DFT results

* Hf2NbGa (space group P4/mmm): DFT (PBEsol) Debye temperature from elastic constants 255.8 K
* YbBi2O4Cl (space group P4/mmm), neutral Yb vacancy (VYb), 32-atom simulation cell, with respect to the elemental phases: DFT (PBEsol) energy of formation 11.7 eV
* Y6Te3Se2 (space group C2/m), P substituting for Se, 1 in 6: hybrid DFT (HSE06) energy of substitution 0.0 eV
* 1T-SiTe2 (space group P-3m1): LDA (VWN) (remark: doubtful) near-Fermi-level density of states (DOS, window half-width ≈ 0.4 eV) 0.438 states/eV per atom
* HfTa5Mo6 (space group Immm), (001) facet, thickness t = 20.4 Å: DFT (r2SCAN) near-Fermi-level density of states (DOS, window half-width ≈ 0.2 eV) 0.846 states/eV per atom
* CsHg2GaTe4 (space group I222), (001) surface, 18.9 Å film: rMS-RPBEl (remark: doubtful: it includes the strain energy of another functional's geometry) surface energy per unit area 0.0 J/m^2
* Li2O (space group Fm-3m), substitutional Si on the O site (SiO), substitution level 1/16: SevenNet-l3i5 (machine-learned potential) energy of substitution 9.6 eV
* Sc3PTe (space group P21/m), (010) facet, thickness t = 7.8 Å: r2SCAN+SOC E_vac − E_F 3.4 eV